Calculated properties

[transition-state theory on rev-vdW-DF2 with r2SCAN+rVV10's prefactor] Co adatom on single-layer 1T-HfSe2 (remark: the same calculation in r2SCAN+rVV10 missed its lab check on barriers; functionals disagree on its spin): jump rate per path along the easiest diffusion direction at 25 °C = 0.0027 s⁻¹, jump rate per path along the easiest diffusion direction at 100 °C = 3.1 s⁻¹, jump rate per path along the easiest diffusion direction at 250 °C = 9700 s⁻¹, jump rate per path along the easiest diffusion direction at 400 °C = 840000 s⁻¹
[transition-state theory on r2SCAN+rVV10] a single Ag adatom on monolayer WSe2 under 3% of biaxial tension (remark: this method missed its lab check on barriers; only a scale, as the barrier is under 3 kT): jump rate per path along the easiest diffusion direction at 25 °C = 5.9e+10 s⁻¹, jump rate per path along the easiest diffusion direction at 100 °C = 1e+11 s⁻¹, jump rate per path along the easiest diffusion direction at 250 °C = 1.9e+11 s⁻¹, jump rate per path along the easiest diffusion direction at 400 °C = 2.6e+11 s⁻¹
[transition-state theory on PBEsol with r2SCAN+rVV10's prefactor] Al/Ag(100) (single adatom) (remark: the same calculation in r2SCAN+rVV10 missed its lab check on barriers): jump rate per path along the easiest diffusion direction at 25 °C = 180 s⁻¹, jump rate per path along the easiest diffusion direction at 100 °C = 24000 s⁻¹, jump rate per path along the easiest diffusion direction at 250 °C = 6.2e+06 s⁻¹, jump rate per path along the easiest diffusion direction at 400 °C = 1.3e+08 s⁻¹
[transition-state theory on r2SCAN+rVV10] a single Nb adatom on bare GaN(10-10) (remark: this method missed its lab check on barriers; the adatom is metastable, as it's lower once it enters or rearranges the surface; assumes that the spin changes freely along the path): jump rate per path along the easiest diffusion direction at 25 °C = 5e-09 s⁻¹, jump rate per path along the easiest diffusion direction at 100 °C = 9.6e-05 s⁻¹, jump rate per path along the easiest diffusion direction at 250 °C = 7.4 s⁻¹, jump rate per path along the easiest diffusion direction at 400 °C = 3800 s⁻¹
[transition-state theory on r2SCAN+rVV10 with PBEsol's prefactor] Bi/Hf(0001) (single adatom) (remark: this method missed its lab check on barriers; the slab's magnetism may be an artefact): jump rate per path along the easiest diffusion direction at 25 °C = 8.8e+09 s⁻¹, jump rate per path along the easiest diffusion direction at 100 °C = 2.3e+10 s⁻¹
[transition-state theory on RPBE with r2SCAN+rVV10's prefactor] single Ni atom adsorbed on the Mo(110) surface at a biaxial tensile strain of 1.5% (remark: not checked against measurements): jump rate per path along the easiest diffusion direction at 25 °C = 540000 s⁻¹, jump rate per path along the easiest diffusion direction at 100 °C = 1e+07 s⁻¹, jump rate per path along the easiest diffusion direction at 250 °C = 3e+08 s⁻¹, jump rate per path along the easiest diffusion direction at 400 °C = 1.9e+09 s⁻¹
[transition-state theory on PBEsol with r2SCAN+rVV10's prefactor] a single In adatom on monolayer MoSe2 (remark: the same calculation in r2SCAN+rVV10 missed its lab check on barriers): jump rate per path along the easiest diffusion direction at 25 °C = 3.2e+10 s⁻¹, jump rate per path along the easiest diffusion direction at 100 °C = 7.4e+10 s⁻¹
[transition-state theory on HSE06//r2SCAN+rVV10] adsorbed Zn monomer on fully F-capped Si(111) (one F per topmost Si) (remark: the same calculation in r2SCAN+rVV10 missed its lab check on barriers; an idealized termination; the prefactor is assumed, and may be tenfold off; only a scale, as the barrier is under 3 kT): jump rate per path along the easiest diffusion direction at 25 °C = 4.9e+12 s⁻¹, jump rate per path along the easiest diffusion direction at 100 °C = 6.5e+12 s⁻¹, jump rate per path along the easiest diffusion direction at 250 °C = 9.5e+12 s⁻¹, jump rate per path along the easiest diffusion direction at 400 °C = 1.3e+13 s⁻¹
[transition-state theory on HSE06//r2SCAN+rVV10 with r2SCAN+rVV10's prefactor] a single Al adatom on bare monoclinic HfO2(-111) (remark: the same calculation in r2SCAN+rVV10 missed its lab check on barriers): jump rate per path along the easiest diffusion direction at 25 °C = 0.00031 s⁻¹, jump rate per path along the easiest diffusion direction at 100 °C = 0.65 s⁻¹, jump rate per path along the easiest diffusion direction at 250 °C = 4100 s⁻¹, jump rate per path along the easiest diffusion direction at 400 °C = 520000 s⁻¹
[transition-state theory on RPBE with r2SCAN+rVV10's prefactor] a single Mn adatom on Cu(110) under 1.5% of biaxial tension (remark: not checked against measurements): jump rate per path along the easiest diffusion direction at 25 °C = 1.2e+10 s⁻¹, jump rate per path along the easiest diffusion direction at 100 °C = 3.3e+10 s⁻¹
[transition-state theory on PBEsol with r2SCAN+rVV10's prefactor] Na_1 on monolayer MoTe2 (remark: the same calculation in r2SCAN+rVV10 missed its lab check on barriers): jump rate per path along the easiest diffusion direction at 25 °C = 8.5e+10 s⁻¹
[transition-state theory on r2SCAN+rVV10] lone tungsten adatom on a pseudomorphic Ru monolayer film on Ir(111) (remark: not checked against measurements; the program warned about an electronic state; the added element's arrangement is assumed): jump rate per path along the easiest diffusion direction at 25 °C = 27 s⁻¹, jump rate per path along the easiest diffusion direction at 100 °C = 4300 s⁻¹, jump rate per path along the easiest diffusion direction at 250 °C = 1.4e+06 s⁻¹, jump rate per path along the easiest diffusion direction at 400 °C = 3.3e+07 s⁻¹
[transition-state theory on PBEsol with r2SCAN+rVV10's prefactor] a single Zr adatom on Mg(0001) (remark: the same calculation in r2SCAN+rVV10 missed its lab check on barriers): jump rate per path along the easiest diffusion direction at 25 °C = 5e+09 s⁻¹, jump rate per path along the easiest diffusion direction at 100 °C = 1.5e+10 s⁻¹, jump rate per path along the easiest diffusion direction at 250 °C = 5.4e+10 s⁻¹
[transition-state theory on r2SCAN+rVV10] single Zn adatom on 4H-SiC(0001) with one H bonded to each top Si atom (remark: this method missed its lab check on barriers; a barrier under about 0.01 eV isn't resolved; the prefactor is assumed, and may be tenfold off; only a scale, as the barrier is under 3 kT): jump rate per path along the easiest diffusion direction at 25 °C = 5.5e+12 s⁻¹, jump rate per path along the easiest diffusion direction at 100 °C = 7.1e+12 s⁻¹, jump rate per path along the easiest diffusion direction at 250 °C = 1e+13 s⁻¹, jump rate per path along the easiest diffusion direction at 400 °C = 1.3e+13 s⁻¹
[transition-state theory on RPBE] Ta/Pd(111) (single adatom) (remark: the same calculation in r2SCAN+rVV10 missed its lab check on barriers; the program warned about an electronic state; the slab's magnetism may be an artefact; the prefactor is assumed, and may be tenfold off): jump rate per path along the easiest diffusion direction at 25 °C = 1.5e+11 s⁻¹
[transition-state theory on r2SCAN+rVV10 with PBEsol's prefactor] a single W adatom on one layer of pseudomorphic Ir on Rh(111) (remark: not checked against measurements; the program warned about an electronic state; the slab's magnetism may be an artefact; the added element's arrangement is assumed): jump rate per path along the easiest diffusion direction at 25 °C = 260 s⁻¹, jump rate per path along the easiest diffusion direction at 100 °C = 27000 s⁻¹, jump rate per path along the easiest diffusion direction at 250 °C = 5.5e+06 s⁻¹, jump rate per path along the easiest diffusion direction at 400 °C = 1.1e+08 s⁻¹